First-principles data

Within r²SCAN, orthorhombic Ba2AlGe2 [Immm] is found to have a magnetic moment per atom of 0.00 μB/atom.

orthorhombic La3Pd2Cu9 [Immm] was studied in r2SCAN+rVV10, where its magnetic moment per atom equals 0.00 μB/atom.

tetragonal La2Pt4ZnSi3 [P-4m2] was studied in r2SCAN+rVV10, where its magnetic moment per atom equals 0.00 μB/atom.

Au2Al2Te3Se [C2] was studied in r2SCAN+rVV10, where its magnetic moment per atom equals 0.00 μB/atom.

tetragonal Zn3BeS4 [I-42m] was studied in r²SCAN, where its magnetic moment per atom equals 0.00 μB/atom.

Within r²SCAN, ScGeO3 [P-31m] is found to have a magnetic moment per atom of 0.00 μB/atom.

Within r²SCAN, orthorhombic ZrSnS3 [Pnma] is found to have a magnetic moment per atom of 0.00 μB/atom.

monoclinic Bi2ZnTiO6 [Cm] was studied in r2SCAN+rVV10, where its magnetic moment per atom equals 0.00 μB/atom.